Calculated properties

Task: estimate the MS-B86bl result for a neutral missing Fe atom (V_Fe) (site 1 of 4) in cubic Fe15Mn (Pm-3m) (cell size N_atoms = 32).
Answer: electronic density of states near the Fermi level (within about 0.4 eV) 1.021 states/eV per atom, degree of spin polarisation around EF 2.30 %, total magnetization of the cell 75.24 μ_B and highest spin moment of any atom 3.115 μ_B